Simulation summary

r2SCAN+rVV10 run on PbFCl-type CaBrF (P4/nmm) finished: crystallographic density Dx = 3.89 g/cc, crystal binding energy relative to isolated atoms = 4.86 eV atom⁻¹